Within HSE06, AgHg2InS4 [Cm] is found to have a calculated smallest direct gap of 0.67 eV.
Li2TeO4 [Imma] was studied in r2SCAN+rVV10, where its modulus of rigidity equals 45 GPa and its elastic modulus equals 114 GPa.